Formula & Symmetry & Case & Theory & Remark & Result \\
\hline
Ti5Rh3 & P63/mcm & neutral Rh vacancy, 32-atom cell & GGA-PBEsol & - & DOS within ~0.4 eV of E$_{F}$ 1.279 states/eV per atom \\
A15 V$_{3}$Si & - & - & r²SCAN+rVV10 & - & DOS within ~0.4 eV of E$_{F}$ 1.176 states/eV per atom \\
Nb2CN & P-6m2 & neutral Nb vacancy (next to 6 N), 32-atom cell & HSE06 & - & DOS within ~0.4 eV of E$_{F}$ 0.317 states/eV per atom \\
YScB$_{4}$ & #191 & - & TM & - & DOS within ~0.4 eV of E$_{F}$ 0.312 states/eV per atom \\
Ta$_{5}$MoN$_{6}$ & #174 & P on the N site, x_P = 16.7% & r²SCAN & - & DOS within ~0.4 eV of E$_{F}$ 0.292 states/eV per atom \\
Sc$_{2}$NbZn & #123 & - & LDA & doubtful: the average over energy may be far from the value at the Fermi level itself, and can even change the other way & DOS within ~0.4 eV of E$_{F}$ 0.972 states/eV per atom \\
HfTi$_{5}$C$_{2}$N$_{4}$ & #25 & Mn on the Ti site (site 5 of 5), 1/20 substitution & GGA-PBEsol & - & DOS within ~0.4 eV of E$_{F}$ 0.358 states/eV per atom; spin polarization near E$_{F}$ 6.37 %; total magnetization of the cell 4.104 μB; highest spin magnetic moment among all atomic sites 3.412 μB \\
PtCoO$_{2}$ & #166 & P on the O site, 1/14 substitution & r²SCAN & - & DOS within ~0.4 eV of E$_{F}$ 0.350 states/eV per atom \\
Pd$_{3}$NiSe$_{4}$ & #84 & - & v2-sregTM & doubtful: the average over energy may be far from the value at the Fermi level itself, and can even change the other way & DOS within ~0.4 eV of E$_{F}$ 0.574 states/eV per atom \\
W$_{2}$Au$_{10}$Zn$_{3}$Pd & #38 & - & GGA-PBEsol & - & DOS within ~0.4 eV of E$_{F}$ 0.486 states/eV per atom; mixing energy relative to WAu$_{5}$Pd$_{2}$ and WAu$_{5}$Zn$_{2}$ in the Fmmm structure -21.61 meV per atom \\
MgHfAl$_{2}$ & #123 & Cu on the Mg site, 1/8 substitution & OFR2 & - & DOS within ~0.4 eV of E$_{F}$ 0.311 states/eV per atom \\
Zr$_{4}$CuN$_{2}$ & #11 & neutral missing Zr atom (4-fold site), supercell size: 28 atoms & N12 & - & DOS within ~0.4 eV of E$_{F}$ 0.584 states/eV per atom \\